First-principles data

Formula; Symmetry; Functional; Calculated band gap [eV]
LiZnBO3; No. 15; GW (G0W0@r2SCAN); 6.9